Computed values

Crystal	Method	Shortest C-Al distance (adsorbate C, surface Al) [angstrom]	Shortest N-Al distance (adsorbate N, surface Al) [angstrom]	C-H bond length of the adsorbed species [angstrom]	Length of the longest C-N bond within the adsorbed species [angstrom]
CH₃NCH on Al-terminated NiAl(100)	rev-vdW-DF2	2.04	2.00	1.10	1.53